DFT results

- PdAu in R3̄m, #166, substitutional silver on the gold site, -0.5% biaxial strain in the (0001) plane (cubic {111}), 1 in 16 substituted: GGA-PBEsol (remark: doubtful) DOS near E_F (about ±0.4 eV) 0.644 states/eV per atom
- HfWTi2O8 in Pmm2: r²SCAN DOS near E_F (about ±0.4 eV) 0.133 states/eV per atom
- Pt₂HgSe₃ in P3̄m1, #164: GGA-PBEsol DOS near E_F (about ±0.4 eV) 0.188 states/eV per atom
- cubic Ti₃Sb, substitutional lead on the antimony site, 1 out of 8: SCAN DOS near E_F (about ±0.4 eV) 1.361 states/eV per atom
- Hf₄CN₃ in Cmmm, #65: PBE+SOC DOS near E_F (about ±0.4 eV) 0.264 states/eV per atom
- D019 MgCd3 in P63/mmc: GGA-PBE (remark: doubtful) DOS near E_F (about ±0.4 eV) 0.294 states/eV per atom
- Ca₂Mg₃In in R3̄m, #166, substitutional gold on the magnesium site, 1 out of 12: WC DOS near E_F (about ±0.4 eV) 0.588 states/eV per atom
- rock-salt HfN in Fm-3m, O substituting for N, 1 in 27: r²SCAN DOS near E_F (about ±0.4 eV) 0.286 states/eV per atom
- TaGe2 in P6222: LAK DOS near E_F (about ±0.4 eV) 0.303 states/eV per atom
- C14 HfAl₂ in P6₃/mmc, #194: r2SCAN+D3(BJ) DOS near E_F (about ±0.4 eV) 0.309 states/eV per atom
- Nb₂TaMoS₄Se₄, two-dimensional crystal: GGA-PBE DOS near E_F (about ±0.4 eV) 0.579 states/eV per atom, mixing energy relative to isostructural NbMoS₂Se₂ and NbTaS₂Se₂ sheets 2.836 meV per atom
- PbGe₃ in P4̄m2, #115, neutral germanium-site vacancy (next to 4 Ge), simulation box of 32 atoms: PBE+rVV10L DOS near E_F (about ±0.4 eV) 0.361 states/eV per atom
- Al₄HfZrC₅ in Cm, #8, substitutional silicon on the aluminum site (site 2 of 4), 1 out of 12: GGA-PBE DOS near E_F (about ±0.4 eV) 0.092 states/eV per atom
- dicopper antimonide in P4/nmm, #129, biaxially strained by -1.5% in the (001) plane: PBE+D3(BJ) DOS near E_F (about ±0.4 eV) 0.300 states/eV per atom
- tantalum nitride in P6₃/mmc, #194, neutral nitrogen-site vacancy, simulation box of 36 atoms: r²SCAN DOS near E_F (about ±0.4 eV) 0.191 states/eV per atom
- SnPtTe₄ in P2/m, #10, neutral antisite tellurium on the platinum sublattice, simulation box of 24 atoms: GGA-PBE DOS near E_F (about ±0.4 eV) 0.416 states/eV per atom
- VW in Cmmm, #65, substitutional titanium on the vanadium site, x_Ti = 6.25%: DFT-LDA DOS near E_F (about ±0.4 eV) 0.898 states/eV per atom
- GeSi₃C₃Sn in Pm, #6: r²SCAN DOS near E_F (about ±0.4 eV) 0.066 states/eV per atom
- CoNiSi₄ in P4/mmm, #123, neutral cobalt-site vacancy, simulation box of 24 atoms: GGA-PBEsol DOS near E_F (about ±0.4 eV) 0.233 states/eV per atom
- CuRh2S4 in I41/amd: GGA-PBE (remark: doubtful) DOS near E_F (about ±0.4 eV) 0.481 states/eV per atom
- TiTaC₂ in R3̄m, #166, neutral titanium-site vacancy, simulation box of 28 atoms: GGA-PBE DOS near E_F (about ±0.4 eV) 0.238 states/eV per atom
- IrCoNiAl₃ in P4mm, #99, substitutional germanium on the aluminum site (next to 6 Al, 4 Ir and 4 Ni), x_Ge = 16.7%: GGA-PBE DOS near E_F (about ±0.4 eV) 0.424 states/eV per atom, degree of spin polarisation around E_F 2.08 %, total spin magnetic moment of the cell 0.979 μ_B, highest spin magnetic moment among all atomic sites 0.485 μ_B
- HfCoNiSi₂ in C2/m, #12, substitutional germanium on the silicon site (next to 3 Co, 1 Ni and 1 Si), 1 out of 12: r²SCAN DOS near E_F (about ±0.4 eV) 0.598 states/eV per atom
- CoNiB₂ in Amm2, #38, substitutional gold on the cobalt site, x_Au = 25%: GGA-PBEsol DOS near E_F (about ±0.4 eV) 0.400 states/eV per atom
- Ba₃C in P6₃/mcm, #193: RPBE DOS near E_F (about ±0.4 eV) 0.961 states/eV per atom
- SiTe2, sheet: GGA-PBE (remark: doubtful) DOS near E_F (about ±0.4 eV) 0.492 states/eV per atom
- TiMo3Fe8 in P3m1: r²SCAN DOS near E_F (about ±0.4 eV) 1.338 states/eV per atom
- Zr₃N₂ in R3̄c, #167, substitutional tin on the zirconium site, x_Sn = 16.7%: GGA-PBE DOS near E_F (about ±0.4 eV) 0.394 states/eV per atom
- TiBiRu₂O₆ in R3, #146: GGA-PBE (remark: doubtful) DOS near E_F (about ±0.4 eV) 0.411 states/eV per atom, degree of spin polarisation around E_F -42.61 %
- AgSbI₄ in P3m1, #156, substitutional bismuth on the antimony site, 1 out of 4: PBEsol+D3(BJ) (remark: doubtful: the average over energy may be far from the value at the Fermi level itself, and can even change the other way) DOS near E_F (about ±0.4 eV) 0.431 states/eV per atom
- CoAl in R-3m: GGA-PBE DOS near E_F (about ±0.4 eV) 0.892 states/eV per atom, degree of spin polarisation around E_F -28.65 %, highest spin magnetic moment among all atomic sites 0.664 μ_B
- W₃Ti₅Si₆Ge₂ in Pmm2, #25: r²SCAN DOS near E_F (about ±0.4 eV) 0.449 states/eV per atom